MACE-MPA-0 (machine-learned potential) gives a two-dimensional crystal of ordered InSe0.5S0.5 (remark: without LO-TO splitting) a highest zone-center phonon of 260 cm-1.
PBE predicts that IrNi7Ge2Si6 (space group Pm) (+2% (001) biaxial strain) has a lattice constant a of 5.384 Å, a lattice constant b of 3.465 Å, a lattice constant c of 11.30 Å, a density of 7.222 g/cm³, a mean distance to the nearest neighbour of 2.331 Å and a shortest distance from Ni to its first shell of neighbours of 2.282 Å.
PBE predicts that ordered Hg0.75Zn0.25Te (space group P-4m2) has a formation energy of -0.26 eV/atom.
GLLB-SC gives α-LiAlO2 (-0.5% (0001) biaxial strain) a calculated smallest direct gap of 10.38 eV.
PBE predicts that TaNbSe5 (space group Pm) has a lattice constant a of 5.167 Å, a lattice constant b of 5.009 Å, a lattice constant c of 8.187 Å, a density of 5.521 g/cm³, a mean distance to the nearest neighbour of 2.517 Å and a β of the conventional cell of 108.3 °.
PBEsol gives SiGeN2O (space group P21) a lowest optical phonon at the zone centre (negative if imaginary) of 156.7 cm⁻¹, a mean electronic relative permittivity of 3.709 and a long-wavelength refractive index (mean over directions) of 1.926.
PBE gives ordered Ge0.5Sn0.5O2 (space group P21/c) a calculated band gap of 0.77 eV.
rev-vdW-DF2 predicts that Pb2Sb2O5 (space group P-3m1) has a volume of 16.6 Å³/atom.